Within a collision-limit estimate on ωB97M(2)//PBE0-D3(BJ), the gas-phase reaction Rh(CO)3(NO) → Rh(CO)2(NO) + CO (remark: not checked against measurements) is found to have an upper bound on log10(k∞/s⁻¹) at 200 °C of 6.6, an upper bound on log10(k∞/s⁻¹) at 300 °C of 8.7 and an upper bound on log10(k∞/s⁻¹) at 400 °C of 10.1.
the gas-phase reaction [Ga(NH2)3]2 → 2 Ga(NH2)3 was studied in a collision-limit estimate on ωB97M-V//PBE0-D3(BJ) (remark: not checked against measurements), where its upper bound on log10(k∞/s⁻¹) at 200 °C equals 1.2, its upper bound on log10(k∞/s⁻¹) at 300 °C equals 4.3 and its upper bound on log10(k∞/s⁻¹) at 400 °C equals 6.5.